HSE06 (relaxed in HSE06) gives nitrogen substituting for oxygen in amorphous indium gallium zinc oxide (In:Ga:Zn = 1:4:1) (at the oxygen site whose three bonds to gallium measured 1.83, 1.92 and 2.15 Å before defect formation) (remark: a learned potential made the glass; not checked against measurements, and a related check on crystals missed; one site in one model) a charge-state transition level (0/1-) under the CBM of 1.34 eV and a charge-state transition level (0/1-) referenced to the VBM of 1.67 eV.

DFT (r2SCAN) gives NiSi (Pnma) (MnP-type phase, lattice parameters b < a < c, strained equibiaxially in tension parallel to (010), stress-free along the normal) a perpendicular strain ε⊥ at an in-plane biaxial strain of 20% of -20.4 %.

r²SCAN+rVV10 predicts that H2O adsorbed on a full inhibitor layer of butanal (bound by butanal → C4H7O* + ½ H2; 5.9 per nm²) on bare molybdenum(110) (surface cell area 1.54 nm²) (remark: the reference surface relaxed to a lower form) has a change in the cell's dipole moment on adsorption (positive if its positive end points outward) of -0.14 e Å, a Φ(with adsorbate) − Φ(without adsorbate) of 0.16 eV, a vibrational zero-point term in the adsorption energy of 0.07 eV and an entropy change upon adsorption within the harmonic approximation, T = 250 °C, p = 1 bar of -121 J/(mol K).

harmonic transition-state theory on RPBE//rev-vdW-DF2 predicts that the decomposition of surface-bound SiCl3N(CH3)2 to surface-bound N(CH3)2 and SiCl3 on silicon-terminated CoSi2(111) (remark: only an estimate, as no saddle converged) has a lg(k_rev/s⁻¹) at 300 °C, site-normalised, unit coverages of -5.2 and a log10 of the reaction probability per gas-surface collision at 300 °C of -24.5.

DFT (r2SCAN) predicts that an In atom (bonded to 5 O; 2.76 Å from the defect) at interstitial H (charge -1; as a hydroxyl; nearest metals Ga at 2.4 Å, In at 2.7 Å, In at 2.7 Å, In at 2.8 Å and In at 2.8 Å) in amorphous multicomponent oxide with In, Ga and Zn cations in a mole ratio of 2:1:1 (remark: such values missed their lab check, which had only other elements; a learned potential made the glass; metals trap two of the electrons, and in HSE06 such forms are almost never as stable as charge +1; the sign means little, as η is near 1) has a C_Q (e²qQ/h) of ¹¹⁵In of 97 MHz and a quadrupolar asymmetry of 0.90.

r²SCAN molecular dynamics predicts that the recoil ejection of Cl from the surface of (110) surface of copper, initially bare, with 2.8 chlorine atoms added per square nanometer (0.72 nm² slab at 0 K, outermost Cl launched along the outward normal, 2 bonds to substrate Cu) (remark: this method missed its lab check on differences between elements' cohesive energies) has a recoil energy threshold of 3.91 eV and a ratio of the recoil energy threshold to the removal energy with atoms held fixed of 1.05.

HSE06 on r²SCAN geometries predicts that an O atom (bonded to 3 Ga; 3.53 Å from the defect) at an O vacancy holding two H (charge 0; as two H on metals; the missing O was bonded to 3 Ga; nearest metals Ga at 1.8 Å, Ga at 1.8 Å, Ga at 2.5 Å, Ga at 3.1 Å and Ga at 3.5 Å) in a-Ga2O3 (remark: such values missed their lab check; a learned potential made the glass) has a ¹⁷O QCC (C_Q) of 6.18 MHz.

PBEsol ΔSCF on r²SCAN+rVV10 geometries predicts that a Si atom (in SiH; bonded to H, and to O and 3 Ru of the surface; one of 2 alike) of reacted Si2H6 (split into 2 × SiH2 (on O and Ru) and 2 × H (on Ru)) on Ru(0001), with a quarter layer of O in hcp hollows (2×2) (coverage 0.99 per nm²) (remark: not checked against measurements; other products may be lower) has a Si 2p3/2 binding energy shift with respect to Si bound to 3 H and another Si in gaseous Si2H6 (adsorbate-free surface's work function added) of -0.63 eV.